First-principles data

We ran HISS on W on Ga's site near the interface of amorphous Al2O3 on β-Ga2O3(-201) (0.3 Å into the β-Ga2O3 from interface 1) (remark: one site in one model) and found that its transition level above valence band of β-Ga2O3 (+3/+2) is 3.17 eV and its transition level above valence band of β-Ga2O3 (+2/+1) is 4.07 eV.
When an O vacancy near the interface of amorphous SiO2 on β-Ga2O3(-201) (6.1 Å into the β-Ga2O3 from interface 2, at a site bonded to 4 Ga) is calculated with TASK (remark: one site in one model; a metastable level in HSE06; not converged with the cell's size; an unsure charge correction; the same calculation in HSE06 missed its lab check), the transition level above valence band of β-Ga2O3 (+2/+1) is 3.03 eV.